Simulation summary

Ni2CuAl (I-4m2) | BEEF-vdW | density of states N(E) averaged over approximately EF ± 0.2 eV 0.532 states/eV per atom | mean carrier speed at the Fermi energy 4.808 10⁵ m/s | Drude ħω_p (rms average over x, y and z) 5.450 eV | intraband plasma energy for polarisation parallel to the basal plane 4.824 eV | bare c-axis plasma frequency ωp,c 6.524 eV | ρ0λ averaged over transport directions 8.988 10⁻¹⁶ Ω m²
NaPSe2 (R3m) | PBEsol | computed Eg^dir 0.895 eV
Ag2N2C2SO (Pm) | rVV10 | θD from the mean sound velocity 128.5 K
Hf2Pt2GaSb (I-42d) | r2SCAN | frequency of the lowest Γ-point optical mode (negative values denote imaginary frequencies) 95.66 cm⁻¹ | average lattice thermal conductivity at 300 K 11.93 W m-1 K-1 | κ_lat ⊥ c at 300 K 12.16 W m-1 K-1 | c-axis component of the lattice thermal conductivity tensor at 300 K 11.46 W m-1 K-1 | isotropic average of the lattice thermal conductivity tensor at 300 K in the absence of isotopic disorder 12.04 W m-1 K-1